Calculated properties

Y₂O₃(0001) slab in R3̄c, t_film = 10.0 Å by GGA-PBEsol -> surface energy σ 1.53 J m⁻² [measured: Y2O3 (cubic, Ia-3): mean surface energy 1.66 J/m² (surface enthalpy)]
MoHfC(112̄0) slab in P3m1, t_film = 4.7 Å by GGA-PBE -> surface energy σ 2.62 J m⁻²
hexagonal WSi₂(0001) slab, t_film = 8.9 Å by PET-OMat-S (machine-learned potential) -> surface energy σ 1.66 J m⁻²
NbHfC₂(112̄0) slab in P6̄m2, t_film = 4.8 Å by PET-MAD-S 1.6 (machine-learned potential) -> surface energy σ 3.59 J m⁻²